First-principles data

HSE06-D3(BJ)//r2SCAN+rVV10 run on GaAs (111)B (clean, 2x2 reconstruction), reaction In(CH3)3(g) → In(CH3)2* + CH3* (dissociative adsorption) at two atoms of one trimer (bare As and bare As), 1.66 nm² cell (remark: r2SCAN+rVV10 missed its lab check on barriers; other bonds change too) finished: activation energy for the back reaction = 0.78 eV